DFT results

Task: estimate the PBE result for the (110) face of cubic diamond (C) (5.0 Å film, hydrogen-capped).
Answer: ionization energy 3.50 eV